crystal  symmetry  functional  result
Sr₂BiMgO₆  P2₁/c  r²SCAN  absolute value of the spin moment μ_S at the O site (SOC included) 0.16 μB; total spin magnetic moment with spin-orbit coupling 1.00 μB per formula unit
CsUSe₂  R3̄m  r2SCAN+rVV10  absolute value of the spin moment μ_S at the U site (SOC included) 2.52 μB; total spin magnetic moment with spin-orbit coupling 2.89 μB per formula unit
Fr₂LiMoBr₆  Fm3̄m  r2SCAN+U+rVV10  absolute value of the spin moment μ_S at the Mo site (SOC included) 2.32 μB
CsHgCdF₆  C2/m  r²SCAN  absolute value of the spin moment μ_S at the Hg site (SOC included) 0.30 μB
HfTi₂AuN  P4/mmm  r²SCAN  absolute value of the spin moment μ_S at the Ti site (SOC included) 0.39 μB
Na2Ca3PaTe6  C2/m  r2SCAN+rVV10  absolute value of the spin moment μ_S at the Pa site (SOC included) 0.98 μB
HfVNi₂Cu₂Al₂  P4̄m2  r²SCAN  absolute value of the spin moment μ_S at the V site (SOC included) 0.47 μB
HfCoAl₄  Pmma  r²SCAN  absolute value of the spin moment μ_S at the Co site (SOC included) 0.27 μB; total spin magnetic moment with spin-orbit coupling 0.47 μB per formula unit
RbMnVI₆  C2  r2SCAN+U+rVV10  absolute value of the spin moment μ_S at the Mn site (SOC included) 4.61 μB; absolute value of the spin moment μ_S at the V site (SOC included) 2.03 μB; total spin magnetic moment with spin-orbit coupling 7.01 μB per formula unit
FrMgVF₆  Imma  r2SCAN+U  absolute value of the spin moment μ_S at the V site (SOC included) 1.52 μB
NaInNpS₄  Imma  r2SCAN+rVV10  absolute value of the spin moment μ_S at the Np site (SOC included) 2.80 μB
Rb2Mg3NpF12  R-3m  r2SCAN+U  absolute value of the spin moment μ_S at the Np site (SOC included) 2.51 μB; total spin magnetic moment with spin-orbit coupling 2.86 μB per formula unit
Mn4CoAuN2  P-6m2  r²SCAN  absolute value of the spin moment μ_S at the Co site (SOC included) 1.72 μB
AcScNpO₆  P3̄1c  r2SCAN+U  absolute value of the spin moment μ_S at the Np site (SOC included) 0.97 μB; total spin magnetic moment with spin-orbit coupling 0.94 μB per formula unit
TlMnInBr₄  P2₁/m  r2SCAN+U+rVV10  absolute value of the spin moment μ_S at the Mn site (SOC included) 4.38 μB
Y5Co2Sn  I4/mcm  r²SCAN  absolute value of the spin moment μ_S at the Co site (SOC included) 1.40 μB